Calculated properties

tantalum nitride (TaN) (P-62m), Na(i) diffusion; r²SCAN; Bader charge of Na (at the transition state) 0.77 e; magnetic moment of Na (at the transition state) 0 μB; relaxation volume (at the transition state) 18.2 Å³; shortest Na-N distance (at the transition state) 1.96 Å; shortest Na-Ta distance (at the transition state) 2.09 Å